DFT results

Crystal, Space group, Case, Method, Average In 3d5/2 binding energy in the initial-state approximation [eV], Range of initial-state In 3d5/2 binding energies across sites [eV]
Cd5In2Sn5O18, P21/m, element: In, "r²SCAN, initial state alone", 441.03, 0.94